Relaxed structures from a DFT study of the reaction WF6 → WF5* + F* (dissociative adsorption) on bare Re(0001)

They can include metastable forms and reference structures, such as a clean host or a free molecule. Learned potentials proposed many of the starting structures, and made any amorphous part.

A slab (F6Re64W), relaxed in r2SCAN+rVV10 with the first 32 atoms held:
71
Lattice="11.006 0 0 -5.503 9.5315 0 0 0 25" pbc="T T F"
Re 0 1.589 6
Re 2.752 1.589 6
Re 5.503 1.589 6
Re 8.255 1.589 6
Re -1.376 3.971 6
Re 1.376 3.971 6
Re 4.127 3.971 6
Re 6.879 3.971 6
Re -2.752 6.354 6
Re 0 6.354 6
Re 2.752 6.354 6
Re 5.503 6.354 6
Re -4.127 8.737 6
Re -1.376 8.737 6
Re 1.376 8.737 6
Re 4.127 8.737 6
Re 1.376 0.794 8.226
Re 4.127 0.794 8.226
Re 6.879 0.794 8.226
Re 9.63 0.794 8.226
Re 0 3.177 8.226
Re 2.752 3.177 8.226
Re 5.503 3.177 8.226
Re 8.255 3.177 8.226
Re -1.376 5.56 8.226
Re 1.376 5.56 8.226
Re 4.127 5.56 8.226
Re 6.879 5.56 8.226
Re -2.752 7.943 8.226
Re 0 7.943 8.226
Re 2.752 7.943 8.226
Re 5.503 7.943 8.226
Re -0.005 1.581 10.525
Re 2.709 1.572 10.494
Re 5.546 1.572 10.493
Re 8.26 1.582 10.525
Re -1.376 3.966 10.501
Re 1.369 3.971 10.505
Re 4.127 3.971 10.499
Re 6.886 3.971 10.505
Re -2.753 6.363 10.509
Re 0.002 6.363 10.509
Re 2.753 6.353 10.518
Re 5.501 6.353 10.518
Re -4.125 8.749 10.545
Re -1.375 8.74 10.529
Re 1.374 8.748 10.545
Re 4.127 8.733 10.515
Re 9.63 0.782 12.609
Re 4.129 0.963 12.599
Re -0.01 3.146 12.608
Re 8.264 3.145 12.608
Re 2.724 3.225 12.563
Re 5.531 3.225 12.562
Re -1.376 5.522 12.568
Re 1.384 5.545 12.589
Re 6.871 5.544 12.588
Re 4.128 5.562 12.607
Re 2.769 7.938 12.6
Re 5.485 7.938 12.6
Re 1.408 0.766 12.72
Re 6.846 0.766 12.723
Re -2.756 7.885 12.653
Re 0.003 7.887 12.654
F 4.124 1.67 14.695
F 2.132 0.409 14.797
F 6.118 0.41 14.789
W -1.384 9.21 14.768
F -2.611 7.692 14.887
F -0.152 7.696 14.888
F -1.374 9.5 16.634

A slab (F6Re64W), relaxed in r2SCAN+rVV10 with the first 32 atoms held:
71
Lattice="11.006 0 0 -5.503 9.5315 0 0 0 25" pbc="T T F"
Re 0 1.589 6
Re 2.752 1.589 6
Re 5.503 1.589 6
Re 8.255 1.589 6
Re -1.376 3.971 6
Re 1.376 3.971 6
Re 4.127 3.971 6
Re 6.879 3.971 6
Re -2.752 6.354 6
Re 0 6.354 6
Re 2.752 6.354 6
Re 5.503 6.354 6
Re -4.127 8.737 6
Re -1.376 8.737 6
Re 1.376 8.737 6
Re 4.127 8.737 6
Re 1.376 0.794 8.226
Re 4.127 0.794 8.226
Re 6.879 0.794 8.226
Re 9.63 0.794 8.226
Re 0 3.177 8.226
Re 2.752 3.177 8.226
Re 5.503 3.177 8.226
Re 8.255 3.177 8.226
Re -1.376 5.56 8.226
Re 1.376 5.56 8.226
Re 4.127 5.56 8.226
Re 6.879 5.56 8.226
Re -2.752 7.943 8.226
Re 0 7.943 8.226
Re 2.752 7.943 8.226
Re 5.503 7.943 8.226
Re 0.004 1.589 10.52
Re 2.758 1.578 10.511
Re 5.494 1.589 10.531
Re 8.251 1.609 10.526
Re -1.386 3.966 10.523
Re 1.371 3.966 10.492
Re 4.12 3.963 10.48
Re 6.897 3.961 10.539
Re -2.75 6.359 10.5
Re -0.006 6.365 10.518
Re 2.749 6.352 10.491
Re 5.507 6.358 10.515
Re -4.128 8.736 10.516
Re -1.361 8.746 10.54
Re 1.341 8.727 10.492
Re 4.128 8.739 10.504
Re 6.977 0.685 12.643
Re 1.398 0.791 12.605
Re 9.675 0.789 12.581
Re -0.004 3.183 12.605
Re 2.729 3.179 12.571
Re 1.355 5.536 12.583
Re -1.381 5.551 12.581
Re 4.094 5.589 12.569
Re 6.904 5.613 12.582
Re 2.767 7.907 12.559
Re 5.505 7.945 12.609
Re -2.747 7.964 12.587
Re 4.155 0.824 12.662
Re 8.246 3.174 12.707
Re 5.457 3.31 12.655
Re -0.011 7.904 12.823
W 6.249 2.014 14.737
F -0.025 7.896 14.722
F 7.323 0.393 14.858
F 4.555 1.048 14.899
F 7.924 3.015 14.945
F 5.306 3.719 14.88
F 6.186 1.967 16.633

A slab (F6Re64W), relaxed in r2SCAN+rVV10 with the first 32 atoms held:
71
Lattice="11.006 0 0 -5.503 9.5315 0 0 0 25" pbc="T T F"
Re 0 1.589 6
Re 2.752 1.589 6
Re 5.503 1.589 6
Re 8.255 1.589 6
Re -1.376 3.971 6
Re 1.376 3.971 6
Re 4.127 3.971 6
Re 6.879 3.971 6
Re -2.752 6.354 6
Re 0 6.354 6
Re 2.752 6.354 6
Re 5.503 6.354 6
Re -4.127 8.737 6
Re -1.376 8.737 6
Re 1.376 8.737 6
Re 4.127 8.737 6
Re 1.376 0.794 8.226
Re 4.127 0.794 8.226
Re 6.879 0.794 8.226
Re 9.63 0.794 8.226
Re 0 3.177 8.226
Re 2.752 3.177 8.226
Re 5.503 3.177 8.226
Re 8.255 3.177 8.226
Re -1.376 5.56 8.226
Re 1.376 5.56 8.226
Re 4.127 5.56 8.226
Re 6.879 5.56 8.226
Re -2.752 7.943 8.226
Re 0 7.943 8.226
Re 2.752 7.943 8.226
Re 5.503 7.943 8.226
Re -1.376 8.701 10.448
Re 0 1.58 10.531
Re 2.735 1.595 10.547
Re 5.52 1.595 10.548
Re 8.254 1.58 10.531
Re -1.376 3.964 10.509
Re 1.381 3.96 10.518
Re 4.127 3.971 10.53
Re 6.873 3.96 10.518
Re -2.758 6.342 10.508
Re 0.007 6.342 10.508
Re 2.751 6.362 10.511
Re 5.504 6.362 10.511
Re 4.127 8.739 10.526
Re -4.133 8.753 10.523
Re 1.381 8.753 10.523
Re 4.128 0.727 12.555
Re 9.63 0.803 12.604
Re -0.009 3.179 12.598
Re 8.263 3.179 12.597
Re -1.376 5.538 12.612
Re 1.374 5.582 12.588
Re 4.127 5.614 12.583
Re 6.881 5.581 12.589
Re -2.755 7.909 12.556
Re 0.003 7.908 12.555
Re 2.749 7.968 12.607
Re 5.505 7.968 12.608
Re 1.385 0.798 12.721
Re 6.871 0.797 12.725
Re 2.754 3.257 12.672
Re 5.5 3.257 12.673
F -1.377 9.431 14.682
F 2.135 1.162 14.809
F 6.121 1.16 14.802
W 4.124 1.878 14.763
F 2.904 3.41 14.888
F 5.346 3.408 14.888
F 4.135 1.618 16.63

A slab (F6Re64W), relaxed in r2SCAN+rVV10 with the first 32 atoms held:
71
Lattice="11.006 0 0 -5.503 9.5315 0 0 0 25" pbc="T T F"
Re 0 1.589 6
Re 2.752 1.589 6
Re 5.503 1.589 6
Re 8.254 1.589 6
Re -1.376 3.971 6
Re 1.376 3.971 6
Re 4.127 3.971 6
Re 6.879 3.971 6
Re -2.752 6.354 6
Re 0 6.354 6
Re 2.752 6.354 6
Re 5.503 6.354 6
Re -4.127 8.737 6
Re -1.376 8.737 6
Re 1.376 8.737 6
Re 4.127 8.737 6
Re 1.376 0.794 8.226
Re 4.127 0.794 8.226
Re 6.879 0.794 8.226
Re 9.63 0.794 8.226
Re 0 3.177 8.226
Re 2.752 3.177 8.226
Re 5.503 3.177 8.226
Re 8.254 3.177 8.226
Re -1.376 5.56 8.226
Re 1.376 5.56 8.226
Re 4.127 5.56 8.226
Re 6.879 5.56 8.226
Re -2.752 7.943 8.226
Re 0 7.943 8.226
Re 2.752 7.943 8.226
Re 5.503 7.943 8.226
Re 0.005 1.584 10.52
Re 5.499 1.584 10.52
Re 8.255 1.587 10.513
Re -1.376 3.972 10.514
Re 1.382 3.969 10.52
Re 4.121 3.97 10.52
Re 6.879 3.971 10.514
Re -2.751 6.354 10.514
Re 0.001 6.355 10.513
Re 2.751 6.356 10.518
Re 5.502 6.355 10.513
Re -4.129 8.743 10.52
Re -1.374 8.743 10.52
Re 1.377 8.736 10.518
Re 4.126 8.736 10.518
Re 2.751 1.588 10.552
Re 1.359 0.785 12.64
Re 4.144 0.784 12.639
Re 6.89 0.794 12.599
Re 9.62 0.794 12.6
Re -0.018 3.188 12.589
Re 2.751 3.196 12.639
Re 5.522 3.188 12.589
Re 8.255 3.176 12.609
Re -1.375 5.56 12.609
Re 1.371 5.57 12.6
Re 4.132 5.569 12.6
Re 6.878 5.56 12.609
Re -2.751 7.921 12.589
Re 0.006 7.934 12.6
Re 2.752 7.943 12.606
Re 5.497 7.933 12.599
F 1.462 0.843 14.967
F 4.034 0.851 14.977
F 2.755 3.067 14.977
W 2.742 1.583 16.185
F 2.746 0.022 17.16
F 4.072 2.35 17.206
F 1.392 2.368 17.159

A slab (F6Re64W, net moment 0.9 μB), relaxed in r2SCAN+rVV10 with the first 32 atoms held:
71
Lattice="11.006 0 0 -5.503 9.5315 0 0 0 25" pbc="T T F"
Re 0 1.589 6
Re 2.752 1.589 6
Re 5.503 1.589 6
Re 8.254 1.589 6
Re -1.376 3.971 6
Re 1.376 3.971 6
Re 4.127 3.971 6
Re 6.879 3.971 6
Re -2.752 6.354 6
Re 0 6.354 6
Re 2.752 6.354 6
Re 5.503 6.354 6
Re -4.127 8.737 6
Re -1.376 8.737 6
Re 1.376 8.737 6
Re 4.127 8.737 6
Re 1.376 0.794 8.226
Re 4.127 0.794 8.226
Re 6.879 0.794 8.226
Re 9.63 0.794 8.226
Re 0 3.177 8.226
Re 2.752 3.177 8.226
Re 5.503 3.177 8.226
Re 8.254 3.177 8.226
Re -1.376 5.56 8.226
Re 1.376 5.56 8.226
Re 4.127 5.56 8.226
Re 6.879 5.56 8.226
Re -2.752 7.943 8.226
Re 0 7.943 8.226
Re 2.752 7.943 8.226
Re 5.503 7.943 8.226
Re 0.005 1.584 10.518
Re 5.497 1.584 10.519
Re 8.255 1.587 10.511
Re -1.377 3.972 10.512
Re 1.382 3.97 10.518
Re 4.121 3.969 10.519
Re 6.879 3.972 10.511
Re -2.752 6.353 10.511
Re 0.001 6.355 10.511
Re 2.752 6.356 10.52
Re 5.502 6.355 10.512
Re -4.129 8.744 10.519
Re -1.375 8.744 10.518
Re 1.377 8.736 10.519
Re 4.126 8.736 10.52
Re 2.752 1.588 10.554
Re 1.358 0.785 12.644
Re 4.145 0.784 12.648
Re 6.89 0.795 12.598
Re 9.619 0.794 12.599
Re -0.02 3.189 12.585
Re 2.751 3.197 12.644
Re 5.523 3.189 12.587
Re 8.254 3.176 12.608
Re -1.375 5.561 12.608
Re 1.371 5.569 12.599
Re 4.132 5.57 12.6
Re 6.877 5.561 12.608
Re -2.752 7.92 12.587
Re 0.005 7.933 12.598
Re 2.751 7.943 12.607
Re 5.497 7.934 12.6
F 4.066 0.83 14.887
F 1.464 0.876 14.901
F 2.726 3.059 14.901
W 2.773 1.577 16.169
F 4.125 2.509 16.992
F -2.862 9.47 16.992
F 1.542 2.288 17.367

A slab (F6Re64W), relaxed in r2SCAN+rVV10 with the first 32 atoms held:
71
Lattice="11.006 0 0 -5.503 9.5315 0 0 0 25" pbc="T T F"
Re 0 1.589 6
Re 2.752 1.589 6
Re 5.503 1.589 6
Re 8.255 1.589 6
Re -1.376 3.971 6
Re 1.376 3.971 6
Re 4.127 3.971 6
Re 6.879 3.971 6
Re -2.752 6.354 6
Re 0 6.354 6
Re 2.752 6.354 6
Re 5.503 6.354 6
Re -4.127 8.737 6
Re -1.376 8.737 6
Re 1.376 8.737 6
Re 4.127 8.737 6
Re 1.376 0.794 8.226
Re 4.127 0.794 8.226
Re 6.879 0.794 8.226
Re 9.63 0.794 8.226
Re 0 3.177 8.226
Re 2.752 3.177 8.226
Re 5.503 3.177 8.226
Re 8.255 3.177 8.226
Re -1.376 5.56 8.226
Re 1.376 5.56 8.226
Re 4.127 5.56 8.226
Re 6.879 5.56 8.226
Re -2.752 7.943 8.226
Re 0 7.943 8.226
Re 2.752 7.943 8.226
Re 5.503 7.943 8.226
Re -0.002 1.589 10.512
Re 2.748 1.606 10.544
Re 8.249 1.577 10.527
Re -1.37 3.966 10.508
Re 1.387 3.972 10.53
Re 4.111 3.959 10.53
Re 6.885 3.963 10.482
Re 0.01 6.35 10.504
Re -2.748 6.355 10.503
Re 2.745 6.357 10.504
Re 5.498 6.361 10.512
Re -4.132 8.74 10.549
Re -1.367 8.735 10.488
Re 4.131 8.736 10.527
Re 1.382 8.753 10.517
Re 5.51 1.585 10.551
Re 1.328 0.847 12.606
Re 9.589 0.814 12.606
Re 0.009 3.169 12.597
Re 8.288 3.19 12.582
Re -1.356 5.555 12.597
Re 1.377 5.562 12.614
Re 4.106 5.603 12.567
Re 6.908 5.556 12.568
Re -2.707 7.889 12.595
Re 0.008 7.924 12.569
Re 5.438 7.908 12.644
Re 2.748 7.954 12.591
Re 4.063 0.71 12.672
Re 6.849 0.8 12.692
Re 2.753 3.171 12.698
Re 5.539 3.303 12.667
F -4.14 8.737 14.089
W 4.778 2.037 14.764
F 3.78 0.362 14.88
F 6.461 1.044 14.938
F 5.728 3.735 14.907
F 3.082 2.984 14.975
F 4.843 2.001 16.664

A slab (F6Re64W), relaxed in r2SCAN+rVV10 with the first 32 atoms held:
71
Lattice="11.006 0 0 -5.503 9.5315 0 0 0 25" pbc="T T F"
Re 0 1.589 6
Re 2.752 1.589 6
Re 5.503 1.589 6
Re 8.255 1.589 6
Re -1.376 3.971 6
Re 1.376 3.971 6
Re 4.127 3.971 6
Re 6.879 3.971 6
Re -2.752 6.354 6
Re 0 6.354 6
Re 2.752 6.354 6
Re 5.503 6.354 6
Re -4.127 8.737 6
Re -1.376 8.737 6
Re 1.376 8.737 6
Re 4.127 8.737 6
Re 1.376 0.794 8.226
Re 4.127 0.794 8.226
Re 6.879 0.794 8.226
Re 9.63 0.794 8.226
Re 0 3.177 8.226
Re 2.752 3.177 8.226
Re 5.503 3.177 8.226
Re 8.255 3.177 8.226
Re -1.376 5.56 8.226
Re 1.376 5.56 8.226
Re 4.127 5.56 8.226
Re 6.879 5.56 8.226
Re -2.752 7.943 8.226
Re 0 7.943 8.226
Re 2.752 7.943 8.226
Re 5.503 7.943 8.226
Re 0.005 1.583 10.54
Re 2.734 1.576 10.536
Re 5.509 1.577 10.484
Re 8.264 1.581 10.516
Re -1.369 3.972 10.502
Re 1.375 3.976 10.51
Re 4.121 3.974 10.513
Re 6.879 3.969 10.497
Re -2.739 6.352 10.472
Re -0.001 6.368 10.516
Re 2.75 6.359 10.53
Re 5.495 6.359 10.51
Re -1.371 8.738 10.543
Re 1.371 8.724 10.526
Re -4.132 8.756 10.539
Re 4.122 8.738 10.556
Re 6.874 0.817 12.579
Re 9.634 0.853 12.647
Re -0.002 3.173 12.597
Re 2.714 3.226 12.588
Re 5.537 3.214 12.575
Re 8.278 3.163 12.597
Re -1.366 5.534 12.58
Re 4.123 5.532 12.612
Re 6.869 5.53 12.556
Re 1.366 5.578 12.594
Re -2.831 7.839 12.648
Re 2.685 7.913 12.639
Re 5.507 7.914 12.602
Re 1.401 0.804 12.703
Re 4.173 0.924 12.67
Re -0.023 7.965 12.67
F 4.111 8.733 14.123
W -2.099 9.145 14.751
F 4.331 1.327 14.893
F -3.107 7.481 14.892
F -0.402 8.186 14.932
F 1.704 0.575 14.95
F -2.039 9.112 16.651

A slab (F6Re64W), relaxed in r2SCAN+rVV10 with the first 32 atoms held:
71
Lattice="11.006 0 0 -5.503 9.5315 0 0 0 25" pbc="T T F"
Re 0 1.589 6
Re 2.752 1.589 6
Re 5.503 1.589 6
Re 8.255 1.589 6
Re -1.376 3.971 6
Re 1.376 3.971 6
Re 4.127 3.971 6
Re 6.879 3.971 6
Re -2.752 6.354 6
Re 0 6.354 6
Re 2.752 6.354 6
Re 5.503 6.354 6
Re -4.127 8.737 6
Re -1.376 8.737 6
Re 1.376 8.737 6
Re 4.127 8.737 6
Re 1.376 0.794 8.226
Re 4.127 0.794 8.226
Re 6.879 0.794 8.226
Re 9.63 0.794 8.226
Re 0 3.177 8.226
Re 2.752 3.177 8.226
Re 5.503 3.177 8.226
Re 8.255 3.177 8.226
Re -1.376 5.56 8.226
Re 1.376 5.56 8.226
Re 4.127 5.56 8.226
Re 6.879 5.56 8.226
Re -2.752 7.943 8.226
Re 0 7.943 8.226
Re 2.752 7.943 8.226
Re 5.503 7.943 8.226
Re -0.005 1.584 10.54
Re 5.494 1.575 10.478
Re 8.273 1.581 10.53
Re -1.372 3.975 10.515
Re 1.371 3.966 10.513
Re 4.124 3.968 10.507
Re 6.883 3.972 10.512
Re -2.752 6.355 10.528
Re -0.008 6.366 10.516
Re 2.743 6.358 10.471
Re 5.51 6.358 10.505
Re -4.123 8.744 10.517
Re -1.365 8.727 10.521
Re 1.376 8.731 10.54
Re 4.123 8.757 10.529
Re 2.745 1.587 10.551
Re 1.324 0.761 12.644
Re 4.144 0.784 12.59
Re 6.833 0.915 12.646
Re -0.035 3.192 12.609
Re 2.734 3.23 12.649
Re 5.504 3.215 12.573
Re 8.274 3.215 12.588
Re 1.374 5.532 12.562
Re 4.137 5.524 12.559
Re -1.354 5.58 12.611
Re 6.873 5.569 12.615
Re -2.733 7.915 12.606
Re 5.553 7.944 12.572
Re 9.631 0.788 12.693
Re 2.839 7.834 12.662
Re 0.025 7.968 12.671
F 2.74 1.59 14.13
W 2.109 9.17 14.746
F 6.642 1.325 14.895
F 3.099 7.49 14.881
F 0.416 8.193 14.92
F 9.304 0.595 14.963
F 2.058 9.134 16.646

A slab (F6Re64W), relaxed in r2SCAN+rVV10 with the first 32 atoms held:
71
Lattice="11.006 0 0 -5.503 9.5315 0 0 0 25" pbc="T T F"
Re 0 1.589 6
Re 2.752 1.589 6
Re 5.503 1.589 6
Re 8.254 1.589 6
Re -1.376 3.971 6
Re 1.376 3.971 6
Re 4.127 3.971 6
Re 6.879 3.971 6
Re -2.752 6.354 6
Re 0 6.354 6
Re 2.752 6.354 6
Re 5.503 6.354 6
Re -4.127 8.737 6
Re -1.376 8.737 6
Re 1.376 8.737 6
Re 4.127 8.737 6
Re 1.376 0.794 8.226
Re 4.127 0.794 8.226
Re 6.879 0.794 8.226
Re 9.63 0.794 8.226
Re 0 3.177 8.226
Re 2.752 3.177 8.226
Re 5.503 3.177 8.226
Re 8.254 3.177 8.226
Re -1.376 5.56 8.226
Re 1.376 5.56 8.226
Re 4.127 5.56 8.226
Re 6.879 5.56 8.226
Re -2.752 7.943 8.226
Re 0 7.943 8.226
Re 2.752 7.943 8.226
Re 5.503 7.943 8.226
Re 0.007 1.587 10.54
Re 2.733 1.583 10.538
Re 5.511 1.579 10.472
Re 8.257 1.582 10.502
Re -1.364 3.968 10.515
Re 4.12 3.976 10.509
Re 6.881 3.973 10.497
Re -2.738 6.354 10.484
Re 0.009 6.365 10.525
Re 2.747 6.353 10.529
Re 5.498 6.358 10.513
Re -1.374 8.733 10.543
Re 1.363 8.731 10.515
Re 4.123 8.736 10.51
Re -4.125 8.758 10.536
Re 1.373 3.975 10.556
Re 6.906 0.799 12.579
Re 9.633 0.797 12.597
Re 4.177 0.914 12.647
Re -0.049 3.145 12.646
Re 2.779 3.188 12.602
Re 5.524 3.2 12.556
Re 8.279 3.164 12.596
Re 6.864 5.512 12.575
Re -1.398 5.553 12.578
Re 1.368 5.633 12.639
Re 4.149 5.577 12.612
Re 2.731 7.943 12.594
Re 5.442 7.951 12.587
Re 1.38 0.767 12.702
Re -2.84 7.839 12.67
Re -0.03 7.952 12.67
F 1.37 3.986 14.122
W -2.092 9.161 14.752
F 1.728 0.621 14.949
F 4.347 1.334 14.892
F -3.111 7.499 14.893
F -0.413 8.17 14.934
F -2.037 9.126 16.652
